the barium tin hafnium oxide BaSnHf2O6 [P4/mmm] was studied in DFT (r2SCAN), where its average volume per atom equals 14 Å3/atom. HfV3C4 [C2/m] was studied in DFT-PBE, where its average volume per atom equals 10 Å3/atom. the vanadium carbide V4C [Pm-3m] was studied in DFT-PBE, where its DOS near EF (about ±0.2 eV) equals 1.266 states/eV per atom. Within DFT-PBE, the ruthenium cobalt nickel silicide RuCoNiSi6 [P3m1] (uniaxially strained by -1.5% along [0001]) is found to have an average volume per atom of 14 Å3/atom. α-cristobalite-like CO2 was studied in PET-MAD-S 1.6 (machine-learned potential), where its elastic constant C44 equals 202.7 GPa. L12 Cu3Ag (+2% (001) biaxial strain, out-of-plane dimension fixed) was studied in AM05 (remark: doubtful), where its mean Fermi velocity ⟨vF⟩ equals 8.732 10⁵ m/s. Within PBEsol0, SiGe [P3m1] (uniaxially strained by -1.5% along [1-100]) is found to have a calculated smallest direct gap of 1.915 eV. Al3PAsSb [P3m1] was studied in DFT (r2SCAN), where its average volume per atom equals 24 Å3/atom.